Calculated properties

[HSE06+D3(BJ)] Sn2MgO3 in Pmn21: theoretical smallest direct gap = 1.913 eV
[PBEsol+DMFT] trigonal Fe9Al2Pt in P-3m1, on the lattice of Fe9Al2In: largest lasting magnetic moment of any d shell in the paramagnetic regime = 1.707 μ_B, largest instantaneous d-shell moment m_inst = 2.313 μ_B, mass enhancement factor = 4.182
[DFT-PBEsol] cubic NaCrF6 in Fm-3m, on the lattice of NaMoF6: spin polarization P close to the Fermi level = 100 %, maximum atom-resolved spin moment = 0.974 μ_B
[TPSS] orthorhombic Mg3S2Te in Immm (remark: doubtful): average electron effective mass = 0.31 m0
[DFT (r2SCAN)] monoclinic Cu2GaAlTe2Se2 in C2: mean distance d_avg of the 4 nearest atoms from the Te site = 2.583 Å
[hybrid DFT (HSE06)] trigonal RuAl4Ni5 in P3m1, on the lattice of RuCo4Ni5: theoretical E_gap = 0.0 eV
[TASK] MgSiO3 post-perovskite in Cmcm, at 1.5 GPa: power reflection coefficient at 589 nm = 6.101 %, real part of the complex refractive index at 589 nm = 1.656, extinction coefficient k at 589 nm = 0.000, real part of the complex refractive index at 193 nm = 1.761, extinction coefficient k at 193 nm = 0.000 [measured: MgSiO3 (enstatite) at ambient pressure: refractive index = 1.65 (approximate average index)]
[r²SCAN+SOC] ZrAu4 in I4/m, +1% biaxial strain in the (001) plane: theoretical E_gap = 0.0 eV